Computed values

formula	symmetry	system	method	remark	lowest zone-centre optic mode frequency (negative when imaginary) [1/cm]
Ba2RuAlO6	Fm-3m	+4.5% shear deformation between [110] and [001]	HSE12	not the ground state	135.0